Within optB86b-vdW, MgY3N [Pm-3m] (+3% biaxial strain in the (001) plane) is found to have a V/N of 24 Å3/atom. MgZnSn2As4 [I-4] (+1% biaxial strain in the (100) plane) was studied in LC-ωPBE, where its computed minimum direct energy gap equals 5.372 eV, its strain energy Es equals 1.529 meV atom⁻¹ and its average in-plane stress (tensile positive) equals 0.962 GPa.